{"formula": "gaseous Sn(NH2)2", "case": "name: diamidotin", "xc": "PBE0-D3(BJ)//ωB97X-D3(BJ)", "remark": "not checked against measurements", "vertical ionization energy [eV]": 8.64, "adiabatic ionization energy [eV]": 8.36, "adiabatic electron affinity [eV]": 0.14, "anion vertical detachment energy [eV]": 0.59}
{"formula": "a stack of α-In2Se3-type Ga2Se3 (fourfold side up), α-In2Se3-type Ga2Se3 (fourfold side down) and α-In2Se3-type Ga2Se3 (fourfold side down) (bottom to top) in AcBbA BcCaB CaAbC stacking", "case": "sites lettered from the bottom, anions in capitals", "xc": "DFT-LDA", "remark": "not checked against measurements; rough, as the gap is nearly or fully closed", "mean electrostatic potential at layer 2's atoms minus layer 1's (from the bottom) [mV]": 85.7, "mean electrostatic potential at layer 3's atoms minus layer 2's (from the bottom) [mV]": -896.0}
{"formula": "gas-phase reaction e + GeCl(NH2)3 → NH2⁺ + GeCl(NH2)2 + 2e", "xc": "CCSD(T)//ωB97X-D3(BJ)", "remark": "not checked against measurements", "thermochemical threshold energy at 0 K [eV]": 14.90}
{"formula": "HF-assisted Si-O hydrolysis step in aqueous etching of SiO2 (modeled by the Si(OSiH3)(OH)2-OSiH3 cluster)", "case": "3 additional explicit H₂O, etchant at 1 mol L⁻¹, associative reaction path", "xc": "r2SCAN-D4/SMD//B3LYP-D4", "remark": "this method missed its lab check", "Gibbs energy of the product complex relative to the separated reactants (25 °C) [kJ/mol]": 30.2}
{"formula": "interstitial H atom in the vicinity of the a-Al2O3/a-InGa3Zn2O8 interface", "case": "distance to interface 1 = 2.6 Å, in a-Al2O3, CN(O) = 1 at q = +1, CN(Al) = 1 at q = -1", "xc": "TASK", "remark": "one site in one model; shallow levels aren't counted", "stable charge across the gap of amorphous InGa3Zn2O8 [e]": 1}
{"formula": "amorphous SiO2 surface with an OH density of 4.1 nm⁻²", "case": "(1,3-cyclohexadiene)(p-cymene)ruthenium adsorbed on a full inhibitor layer of bis(dimethylamino)dimethylsilane (bound by SiMe2(NMe2)2 + H* → SiC4H12N* + C2H7N; 2.1 per nm²), less one molecule per cell,, 1.45 nm² of surface per supercell", "xc": "transition-state theory on HSE06-D3(BJ)//r2SCAN+rVV10", "remark": "not checked against measurements; one patch of a glass that a learned potential made; the reference layer relaxed to a lower form; the slab has a lower form; with estimated vibrations", "Arrhenius activation energy of molecular desorption (250 °C) [eV]": 0.92, "log10 of the rate constant of molecular desorption in s⁻¹ (150 °C)": 7.9, "log10 of the rate constant of molecular desorption in s⁻¹ (250 °C)": 10.0, "log10 of the rate constant of molecular desorption in s⁻¹ (350 °C)": 11.5}
{"formula": "β-Si3N4", "sg": "P63/m", "case": "Cd on Si's site, net spin 1 μB at charge +1 and 2 μB at charge 0", "xc": "HSE06 hybrid DFT", "remark": "the spin is unsure; a lower electronic state was found; such values missed their lab check", "relaxation energy (charge +1, from the geometry of charge 0) [eV]": 0.61, "relaxation energy (charge 0, from the geometry of charge +1) [eV]": 3.91}
{"formula": "Al(SH) + H⁺ + 2e⁻ channel in the electron ionization of gas-phase AlH(SH)", "xc": "r2SCAN-D4//ωB97X-D3(BJ)", "remark": "not checked against measurements", "thermochemical threshold energy at 0 K [eV]": 15.63}
{"formula": "gaseous MnF3⁻", "case": "sextet, anion of: manganese trifluoride", "xc": "ωB97X-D3(BJ)", "Mn-F distance (center to ligand) [Å]": 1.923, "F-Mn-F angle [degrees]": 120}
{"formula": "melt-quenched amorphous InGaZnO4 (quench rate 3 K/ps)", "case": "O atom (bonded to 1 In and 2 Ga; 3.65 Å from the defect) at interstitial H (charge +1; as a hydroxyl; nearest metals In at 2.6 Å, Zn at 2.6 Å, In at 2.6 Å, Ga at 2.7 Å and Zn at 2.9 Å)", "xc": "HSE06 on r2SCAN geometries", "remark": "such values missed their lab check; a learned potential made the glass; includes a lasting rearrangement of the glass", "quadrupole coupling C_Q of ¹⁷O [MHz]": 5.14}
{"formula": "monoclinic HfO2", "sg": "P21/c", "case": "N_O–C_O, charge +1, at a 3-fold site of O, C1 symmetry, atom: the defect's C, with 1 N and 3 Hf as neighbours", "xc": "r2SCAN meta-GGA", "on-site force constant (stiffest axis, with all other atoms held) [eV/Å²]": 56.6, "on-site force constant (middle axis, with all other atoms held) [eV/Å²]": 10.2, "on-site force constant (softest axis, with all other atoms held) [eV/Å²]": 8.74}
{"formula": "the gas-phase dissociative electron attachment e⁻ + AlCl(NH2)2 → AlCl(NH2)⁻ + NH2", "xc": "r2SCAN-D4//ωB97X-D3(BJ)", "remark": "not checked against measurements", "thermochemical threshold energy at 0 K [eV]": 2.82}
{"formula": "elementary step MoO2Br2* + B* → MoO2Br* + BBr* on Mo(110)", "xc": "harmonic transition-state theory on RPBE//rev-vdW-DF2", "log10 of the forward rate constant in s⁻¹ (200 °C, per site at unit coverages)": 1.7, "log10 of the forward rate constant in s⁻¹ (300 °C, per site at unit coverages)": 3.6, "log10 of the forward rate constant in s⁻¹ (400 °C, per site at unit coverages)": 5.0, "log10 of the backward rate constant in s⁻¹ (300 °C, per site at unit coverages)": 6.8}
{"formula": "Ru(0001) with one hcp-bound O atom per four top-layer Ru atoms (2×2 periodicity)", "case": "Al atom (bonded to 2 H and N, and to O of the surface) of intact adsorbed AlH3(NMe3), adsorbed at an areal density of 0.99/nm²", "xc": "r2SCAN+rVV10", "remark": "at best metastable, as a reacted form is lower", "bond length Al-H [Å]": 1.60, "bond length Al-N [Å]": 2.14, "bond length Al-O (to the surface) [Å]": 1.99, "height above the adsorbate-free surface's top heavy atom [Å]": 1.5}
{"formula": "N2 adsorbed on Si-terminated ZrSi2(021) (axes c < a < b)", "xc": "r2SCAN+rVV10//rev-vdW-DF2", "remark": "the same calculation in rev-vdW-DF2 missed its lab check on binding energies", "harmonic free energy of adsorption at 10 Pa (200 °C) [eV]": 0.74, "harmonic free energy of adsorption at 10 Pa (300 °C) [eV]": 0.95, "harmonic free energy of adsorption at 10 Pa (400 °C) [eV]": 1.17}
{"formula": "the reaction Ir(C2H5)(CO)3* → Ir(CO)3* + C2H5* on Ir(111)", "xc": "r2SCAN+rVV10//rev-vdW-DF2", "remark": "this method puts whole depositions too far uphill; a ligand is bound by another atom than usual", "reaction energy (each species adsorbed separately) [eV]": 0.11}
{"formula": "gas-phase oxidative addition Ru(C2H5)Cp(CO) + NH3 → RuH(C2H5)(NH2)Cp(CO)", "xc": "transition-state theory with Eckart tunneling on ωB97M-V//ωB97X-D3(BJ)", "remark": "this method missed its lab check on rates; may be far slower at low pressure", "log10 of the rate constant in cm³ molecule⁻¹ s⁻¹ (100 °C, high-pressure limit)": -28.4, "log10 of the rate constant in cm³ molecule⁻¹ s⁻¹ (200 °C, high-pressure limit)": -25.3, "log10 of the rate constant in cm³ molecule⁻¹ s⁻¹ (300 °C, high-pressure limit)": -23.2, "log10 of the rate constant in cm³ molecule⁻¹ s⁻¹ (400 °C, high-pressure limit)": -21.6}
{"formula": "Hf(MeCp)2Me(OMe) adsorbed on hydroxylated monoclinic ZrO2(-111), with 4.5 bridging OH per nm²", "case": "0.75 intact molecules per nm²", "xc": "HSE06-D3//r2SCAN+rVV10", "remark": "not checked against measurements", "adsorption energy (negative if bound) [eV]": -1.91}
{"formula": "dimerized Si(100)-(2×1) slab bearing one OH per dimer along one side of the row and one H per dimer along the other", "case": "reaction Si-H* + SiMe3(NMe2) → Si-SiMe3* + HNMe2 (SiMe3(NMe2) = (dimethylamino)trimethylsilane), 1.18 nm² of surface per supercell", "xc": "r2SCAN+rVV10", "remark": "not checked against measurements", "reaction energy (from the separated reactants to the adsorbed products) [eV]": -0.23, "reaction energy (from the separated reactants to the separated products) [eV]": 0.09, "desorption energy of the gaseous product [eV]": 0.31}
{"formula": "the gas-phase dissociative electron attachment e⁻ + Nb(NtBu)Br3 → NbBr3⁻ + NtBu", "xc": "r2SCAN-D4//ωB97X-D3(BJ)", "remark": "not checked against measurements; the double hybrid and the other functionals disagree", "thermochemical threshold energy at 0 K [eV]": 3.39}
{"formula": "cluster of 4 Ag atoms on Ti(0001)", "case": "lowest-energy isomer identified, without surface reaction", "xc": "GGA-PBEsol", "remark": "the same calculation in r2SCAN+rVV10 missed its lab check; a larger cell may hold a lower, longer shape; the program warned about an electronic state; the slab's magnetism may be an artefact", "binding energy per atom against isolated adatoms (positive if bound) [eV]": 0.08, "energy to detach one atom as an isolated adatom [eV]": 0.11, "energy per atom relative to the bulk metal [eV]": -0.28, "binding energy per atom against free atoms (positive if bound) [eV]": 3.37, "energy to split into adsorbed clusters of 2 and 2 atoms [eV]": 0.16}
{"formula": "loss of one H atom from adsorbed CH2CHCH to the surface, forming CHCHCH* and H*, on Al-terminated CuAl2(001) (θ phase)", "xc": "RPBE//rev-vdW-DF2", "activation barrier from the adsorbed reactant [eV]": 1.11}
{"formula": "a-InGaZnO (In:Ga:Zn = 1:4:1)", "case": "Ga atom (neighbours O at 1.84, 1.85, 1.86 and 1.90 Å; nearest metal Ga at 3.13 Å; 3.4 Å from the defect) at interstitial H (charge 0; as a hydroxyl; nearest metals Ga at 2.1 Å, Ga at 2.4 Å, Zn at 2.4 Å, Ga at 2.6 Å and Ga at 3.3 Å)", "xc": "HSE06 on r2SCAN geometries", "remark": "not checked against measurements; a learned potential made the glass; it may ionize in a larger cell; this method's Ga and In couplings were 30 to 70% too small in two measured radicals; the isotropic part lacks core polarization; this form is never the stable one in HSE06", "isotropic ⁶⁹Ga hyperfine coupling [MHz]": 33.3, "principal ⁶⁹Ga hyperfine value (smallest in size) [MHz]": 32.5, "principal ⁶⁹Ga hyperfine value (middle in size) [MHz]": 33.0, "principal ⁶⁹Ga hyperfine value (largest in size) [MHz]": 34.4}
{"formula": "F⁻-promoted hydrolytic cleavage of the Si–N bond of Si(OH)3-N(SiH3)2 (a cluster representing silicon nitride) in water", "case": "3 additional explicit waters, etchant concentration 1 mol/L, associative mechanism, alternative to the lowest-energy path located", "xc": "r2SCAN-D4/SMD//B3LYP-D4", "remark": "this method missed its lab check; ωB97M-V's Si-N barriers are far below those from measured etch rates", "Gibbs energy barrier at 25 °C (largest rise from the reactants or any minimum reached first) [kJ/mol]": 89.9}